crystal; space group; case; theory; calculated band gap [eV]
Rb2PtH6; Fm-3m; (110) surface, 11.9 Å film; sX-LDA; 4.20
Al4GaP4As; Cm; (010) facet, 7.8 Å thick layer; HSEsol; 1.95